compound; space group; system; method; remark; result
gas-phase reaction Pd(iPr-amd)2 → Pd(iPr-amd) + iPr-amd; -; iPr-amd: N,N'-diisopropylacetamidinato; PBE0-D3(BJ); not checked against measurements; "DH_298 (bond dissociation enthalpy) 310.4 kJ/mol; entropy change of the reaction at 298 K and 1 bar 243 J/(mol K)"
Si(111), each top Si atom capped by one Cl, after adsorption of 6.9 Cl nm⁻²; -; 1.15 nm² cell; r²SCAN+rVV10; a rebuilt layer, which a real surface needn't reach; broken back-bond count per simulation cell 6
vapor-phase elimination of atomic Cl from SiCl3(OCH2CF3) to give SiCl2(OCH2CF3); -; -; B2GP-PLYP-D3(BJ)//ωB97X-D3(BJ); not checked against measurements; BDE at 0 K 4.71 eV
(31-42) twin boundary in WC-type TaN; -; -; r2SCAN; "not checked against measurements; a lower structure may exist"; separation energy per unit area with respect to the crystal's relaxed free surfaces 3.52 J/m²
a shorted capacitor of wurtzite Al0.67Sc0.33N (0001) between Ta-ended TaN(111) electrodes; -; 8 cation planes thick, ordered alloy with zigzag chains of the rarer cation, rock-salt TaN strained to fit the film, abrupt single-domain model; PBEsol on r²SCAN+rVV10 geometries; "the same calculation in HSE06 missed its lab check; the electrode is strained by up to 5.4%; a band edge is near the Fermi level in r2SCAN+rVV10, so carriers may spill into the film"; "electron barrier Φ_e at the interface with negative bound polarization charge 0.61 eV; electron Schottky barrier height with polarization pointing toward the interface -0.04 eV; p-type SBH (polarization away from the interface) 1.98 eV; hole Schottky barrier height with polarization pointing toward the interface 2.64 eV"
zinc-blende BP; F-43m; In on B's site, neutral; r²SCAN + T-matrix and Boltzmann transport; this method missed its lab check; "defect concentration for a 10% reduction in lattice thermal conductivity at room temperature 1.1e+18 per cm³; defect concentration for a 50% reduction in lattice thermal conductivity at room temperature 2.7e+19 per cm³"
clean Si0.75Ge0.25(001)-(2×1) with a_in-plane = a_Si (ε = −1.0%); -; reaction Si2H6(g) → Si2H5* + H* (dissociative adsorption) at the two atoms of one dimer (bare Ge and bare Ge), 2.36 nm² cell; transition-state theory on rev-vdW-DF2//r²SCAN+rVV10; "r2SCAN+rVV10 missed its lab check on barriers; one random arrangement of the alloy"; "log10 of the gas-surface reaction rate in s⁻¹ per free site at a reactant gas pressure of 1 Torr and 400 °C 0.0; log10 of the gas-surface reaction rate in s⁻¹ per free site at a reactant gas pressure of 1 Torr and 600 °C 0.3; log10 of the gas-surface reaction rate in s⁻¹ per free site at a reactant gas pressure of 1 Torr and 800 °C 0.6; log10 of the gas-surface reaction rate in s⁻¹ per free site at a reactant gas pressure of 1 Torr and 1000 °C 0.8; log10[k(400 °C)/s⁻¹], starting from the adsorbed state 7.5; log10[k(600 °C)/s⁻¹], starting from the adsorbed state 8.5"
N(CH3)3 transfer from adsorbed AlH2(N(CH3)3) to the Rh(111) surface (leaving adsorbed AlH2); -; -; harmonic transition-state theory on RPBE//rev-vdW-DF2; a bond is so stretched that an adsorbate may be little more than its pieces; log10 of the backward rate constant in site⁻¹ s⁻¹ at 300 °C and unit coverages 11.2
RP-phase Sr3Ti2O7 with 2 Ca_Sr per 2 f.u.; -; lowest arrangement found, stress-free, space group Cc; r²SCAN+rVV10; not checked against measurements; largest O displacement magnitude u_max from ideal positions 0.33 Å
bilayer of WSSe (Se-W-S from the bottom) on MoSSe (Se-Mo-S from the bottom) in AbA CaC stacking; -; sites lettered from the bottom, anions in capitals, strained to a common lattice; rev-vdW-DF2; "not checked against measurements; sensitive to the choice of valence shells"; "relative stacking energy (AbA BcB set to zero) -8.98 meV per unit cell; interlayer gap Δz between the interfacial atomic planes 3.066 Å"
delafossite PdCoO2; -; r2SCAN structure; r2SCAN; -; "areal ballistic conductance for transport normal to the (0001) plane 0.0236 ×10¹⁵ S/m²; areal ballistic conductance for transport normal to the (10-10) plane 0.388 ×10¹⁵ S/m²; areal ballistic conductance for transport normal to the (11-20) plane 0.425 ×10¹⁵ S/m²; areal ballistic conductance for transport normal to the (10-11) plane 0.384 ×10¹⁵ S/m²"
h-BN monolayer, free-standing, with a 21.8° tilt grain boundary of 5- and 7-membered rings with like-atom N-N bonds, and one Fe atom; -; where it lands from above, in a periodic sheet of 96 atoms; HSE06+rVV10 on r²SCAN+rVV10 geometries; the cell has a second, opposite boundary; "HOMO level, with the atom-side vacuum level as zero -4.16 eV; LUMO level, with the atom-side vacuum level as zero -2.04 eV"
the reaction MoO2(CH3)Cl* + H* → MoO2Cl* + CH4* on Mo(321); -; -; harmonic transition-state theory on RPBE//rev-vdW-DF2; "the saddle is only one stage's, and another may be higher; DFT didn't follow the whole path"; "log10 of the forward rate constant in s⁻¹ at 200 °C, per site at unit coverages 0.2; log10 of the forward rate constant in s⁻¹ at 300 °C, per site at unit coverages 2.5; log10 of the forward rate constant in s⁻¹ at 400 °C, per site at unit coverages 4.1; log10 of the backward rate constant in site⁻¹ s⁻¹ at 300 °C and unit coverages 1.9"
the aqueous cleavage of the Si-Si bond of SiH2(OH)-Si(SiH3)3 (a cluster model of silicon) by water; -; 3 further explicit waters, in pure water, direct path with no adduct; r²SCAN-D4/SMD//B3LYP-D4; "this method missed its lab check; in ωB97M-V/SMD it lies below a neighboring minimum, so is no barrier from that side"; ΔG‡(TS2, H transfer) measured from the separated reactants at 25 °C 34.4 kJ/mol
gas-phase ion-pair formation e⁻ + SnH3(tBu) → SnH2(tBu)⁺ + H⁻ + e⁻; -; -; r²SCAN-D4//ωB97X-D3(BJ); not checked against measurements; E_th (thermochemical, 0 K) 9.33 eV
amorphous InGaZnO4 (a-InGaZnO4); -; "O atom (bonded to 1 In, 1 Ga and 1 Zn; 2.79 Å from the defect) at interstitial H (charge -1; as a hydroxyl; nearest metals Ga at 2.5 Å, Ga at 2.5 Å, Zn at 2.6 Å, Zn at 3.0 Å and In at 3.3 Å)"; r2SCAN; "such values missed their lab check; a learned potential made the glass; it may ionize in a larger cell; metals trap two of the electrons, and in HSE06 such forms are almost never as stable as charge +1; includes a lasting rearrangement of the glass"; "¹⁷O NMR quadrupolar coupling parameter C_Q 4.76 MHz; quadrupole asymmetry parameter η 0.46"
wurtzite Al0.75Sc0.25N with Ga on 33.3% of the cation sites; -; stress-free, one quasi-random Al20Ga16Sc12N48 cell, uniform polarization reversal through the layered hexagonal structure; HSE06 on r²SCAN+rVV10 geometries; not checked against measurements; barrier height for polarization switching 205.4 meV per formula unit
the reaction cyclo[CH(SiI2)CHCHCHCH]* → cyclo[CH(SiI)CHCHCHCH]* + I* on Si-terminated IrSi(011) (axes b < a < c); -; -; rev-vdW-DF2; -; "I–Si distance in the transition state, breaking bond 3.13 Å; magnitude of the imaginary frequency at the transition state in the rigid-slab approximation 24 cm-1; net QTAIM charge on the adsorbate in the transition state -0.69 e; zero-point energy correction to the forward activation energy -0.01 eV"
dissociation of adsorbed Ta(C2H5)I4 into adsorbed TaI4 and C2H5 on the Al-terminated Al3Ta(110) surface; -; -; RPBE//rev-vdW-DF2; this method puts whole depositions too far uphill; reaction energy E_rxn, non-interacting separate adsorbates -1.29 eV
CH4 adsorbed on hydroxylated monoclinic HfO2(-111), with 2.3 terminal OH, 2.3 bridging OH and 2.3 H2O per nm²; -; coverage 0.76 per nm², intact; ωB97M-V//r²SCAN+rVV10; not checked against measurements; E_ad (negative values indicate attraction to the surface) -0.25 eV
fluorinated α-phase Al2O3(0001) with 15.3 F per square nanometre; -; reaction Al* + 3 F* + 2 H2O(g) → Al vacancy + AlF(OH)2(g) + 2 HF(g) at a top Al atom (originally bonded to 3 O and 3 F), 1.37 nm² cell; RPBE//r²SCAN+rVV10; r2SCAN+rVV10 missed its lab check on which materials etch; net reaction energy per atom removed 3.40 eV
α-cristobalite SiO2(101) with 4.9 single silanols per nm²; -; "etch step (*CH2)2(*O)SiF + CH3F(g) → (*CH2)(*O)SiF2 + *CH2(CH3) (CH3F breaking the Si-C back bond; CH2 in place of two of the site's O neighbours), 1.63 nm² cell"; HSE06-D3(BJ)//r²SCAN+rVV10; not checked against measurements; "E_ads before reaction (negative = bound) -0.42 eV; reaction energy ΔE_r from the isolated reactants to the product 1.35 eV; energy of reaction at the most stable site found, referenced to the separated reactants -1.21 eV"
gas-phase cleavage of W(CO)5(PH3)⁺ into W(CO)5 and PH3 with charge retention on PH3; -; -; ωB97M-V//ωB97X-D3(BJ); "not checked against measurements; far from the other functionals"; 0 K dissociation energy 3.96 eV
Σ9 (111)/(-1-15)[1-10] asymmetric tilt grain boundary in bcc Nb; -; -; r2SCAN; not checked against measurements; perfect-crystal cleavage energy for the planes of the boundary 5.07 J/m²